First-principles data

When WNbO₄ (P6̄m2, no. 187) is calculated with PBE+D3(BJ), the a is 2.892 angstrom, the length of lattice vector c is 9.857 angstrom, the mass per unit volume is 7.924 g/cm³, the mean NN distance is 2.058 angstrom, the min. W–1NN distance is 2.062 angstrom and the maximum first-shell bond length around tungsten is 2.062 angstrom.